compound & symmetry & functional & result \\
\hline
Zn$_{3}$SSe$_{2}$ & P3m1 & DFT-r2SCAN & effective mass of electrons 0.15 mₑ \\
TiSnPtTe$_{6}$ & Cm & r²SCAN+rVV10 & formation energy from the elements -0.42 eV per atom \\